gas-phase reaction of Ru(cod)(CO)2 with CH3OH to give RuH(CH3O)(cod)(CO)2, cod: 1,5-cyclooctadiene
functional: ωB97M-V//ωB97X-D3(BJ)
Eckart tunneling factor at the highest transition state (100 °C): 4
Eckart tunneling factor at the highest transition state (200 °C): 2.2
Eckart tunneling factor at the highest transition state (300 °C): 1.7
Eckart tunneling factor at the highest transition state (400 °C): 1.5

the gas-phase silylation Sc(Me-amd)Cp2 + SiH4 → Sc(Me-amd)(SiH3)Cp + CpH, Me-amd: N,N'-dimethylacetamidinate
functional: ωB97M-V//ωB97X-D3(BJ)
Eckart tunneling factor at the highest transition state (100 °C): 1
Eckart tunneling factor at the highest transition state (200 °C): 1
Eckart tunneling factor at the highest transition state (300 °C): 1
Eckart tunneling factor at the highest transition state (400 °C): 1

protolysis reaction CH3OH + SiH2(N(CH3)2)(OCH3) → H2 + SiH(N(CH3)2)(OCH3)2 in the gas phase
functional: ωB97M-V//ωB97X-D3(BJ)
Eckart tunneling factor at the highest transition state (100 °C): 2.7
Eckart tunneling factor at the highest transition state (200 °C): 1.8
Eckart tunneling factor at the highest transition state (300 °C): 1.5
Eckart tunneling factor at the highest transition state (400 °C): 1.3

vapor-phase conversion of Ru(CH2CHCH2)2 into Ru(CH2CHCH2)2(C2H5)I via CH3CH2I oxidative addition
functional: ωB97M-V//ωB97X-D3(BJ)
Eckart tunneling factor at the highest transition state (100 °C): 1
Eckart tunneling factor at the highest transition state (200 °C): 1
Eckart tunneling factor at the highest transition state (300 °C): 1
Eckart tunneling factor at the highest transition state (400 °C): 1

protolytic elimination of HCl from WCl2I3 + HI to form WClI4 in the gas phase
functional: ωB97M-V//ωB97X-D3(BJ)
Eckart tunneling factor at the highest transition state (100 °C): 1.3
Eckart tunneling factor at the highest transition state (200 °C): 1.2
Eckart tunneling factor at the highest transition state (300 °C): 1.1
Eckart tunneling factor at the highest transition state (400 °C): 1.1

the gas-phase ligand exchange GeH3Cl + SiH4 → GeH4 + SiH3Cl
functional: ωB97M-V//ωB97X-D3(BJ)
Eckart tunneling factor at the highest transition state (100 °C): 1.1
Eckart tunneling factor at the highest transition state (200 °C): 1
Eckart tunneling factor at the highest transition state (300 °C): 1
Eckart tunneling factor at the highest transition state (400 °C): 1

gas-phase ligand exchange CrO2Cl2 + (CH3)2NNH2 → CrO2(CH3N(CH3)NH)Cl + HCl
functional: ωB97M-V//ωB97X-D3(BJ)
Eckart tunneling factor at the highest transition state (100 °C): 1
Eckart tunneling factor at the highest transition state (200 °C): 1
Eckart tunneling factor at the highest transition state (300 °C): 1
Eckart tunneling factor at the highest transition state (400 °C): 1

Al(C2H5)3 + SiCl(CH3)3 → Al(C2H5)2Cl + Si(CH2CH3)(CH3)3 (gas-phase ligand exchange)
functional: ωB97M-V//ωB97X-D3(BJ)
Eckart tunneling factor at the highest transition state (100 °C): 1
Eckart tunneling factor at the highest transition state (200 °C): 1
Eckart tunneling factor at the highest transition state (300 °C): 1
Eckart tunneling factor at the highest transition state (400 °C): 1

the gas-phase reaction MoCp2 + Si(OH)2(OSiH3)2 → MoH(OSi(OH)(OSiH3)2)Cp2, second reactant: a molecular model of a geminal silanol; surface modeled: silica
functional: ωB97M-V//ωB97X-D3(BJ)
Eckart tunneling factor at the highest transition state (100 °C, singlet path): 3.1
Eckart tunneling factor at the highest transition state (200 °C, singlet path): 2
Eckart tunneling factor at the highest transition state (300 °C, singlet path): 1.6
Eckart tunneling factor at the highest transition state (400 °C, singlet path): 1.4

the gas-phase ligand exchange Cu(iPr-amd) + SiH2Cl2 → CuH + SiHCl2N(C(CH3)(NCH(CH3)2))(CH(CH3)2), iPr-amd: N,N'-diisopropylacetamidinate
functional: ωB97M-V//ωB97X-D3(BJ)
Eckart tunneling factor at the highest transition state (100 °C): 1
Eckart tunneling factor at the highest transition state (200 °C): 1
Eckart tunneling factor at the highest transition state (300 °C): 1
Eckart tunneling factor at the highest transition state (400 °C): 1

protolytic elimination of CH4 from AlH(CH3)F + HF to form AlHF2 in the gas phase
functional: ωB97M-V//ωB97X-D3(BJ)
Eckart tunneling factor at the highest transition state (100 °C): 1
Eckart tunneling factor at the highest transition state (200 °C): 1
Eckart tunneling factor at the highest transition state (300 °C): 1
Eckart tunneling factor at the highest transition state (400 °C): 1